Simulation summary

Within SCAN, orthorhombic Cd3MgSe3Te (#25) is found to have a ΔHf of -0.68 eV per atom. Within GGA-PBEsol, hexagonal EuGe3 (#194) is found to have a ΔHf of -0.47 eV per atom. Within GGA-PBEsol, rhombohedral SSc2Te (#166) is found to have a ΔHf of -1.62 eV per atom. hexagonal Se8Ta2WZr (#187) was studied in rev-vdW-DF2, where its ΔHf equals -0.81 eV per atom. tetragonal Ba2Cu2F2PSb (#99) was studied in HSE (remark: doubtful: it includes the strain energy of another functional's geometry), where its ΔHf equals -1.82 eV per atom. orthorhombic FeNb6W (#38) was studied in HSE (remark: doubtful: it includes the strain energy of another functional's geometry), where its ΔHf equals 0.16 eV per atom. tetragonal As4BeSn2Zn (#121) was studied in HSE (remark: doubtful: it includes the strain energy of another functional's geometry), where its ΔHf equals -0.27 eV per atom. rhombohedral C5Ta4Ti (#166) was studied in PET-OMat-S (machine-learned potential), where its ΔHf equals -0.71 eV per atom.